compound  space group  case  functional  γ$_{surf}$ [J m⁻²]
Pd$_6$Pt$_3$Ga(001) surface  P2$_1$/m, #11  -  DFT-r2SCAN  1.77
YZrRu$_2$(110) surface  P4/mmm, #123  -  DFT-PBEsol  2.01
LaMgAl$_4$(20$\bar{2}$3) surface  P6/mmm, #191  -  DFT-r2SCAN  1.06
cubic K$_2$Sn$_2$O$_3$(110) surface  -  -  r2SCAN+rVV10  0.67
LaCu$_4$Si$_2$(131) surface  Cmmm, #65  -  DFT-r2SCAN  1.36
Sr3Nb4O12  Im-3  (301) surface  r2SCAN+rVV10  1.53
orthorhombic PdSi(011) surface  -  -  DFT-r2SCAN  1.18
Sc$_3$Ag$_4$Al$_4$(100) surface  Immm, #71  -  DFT (LDA)  1.47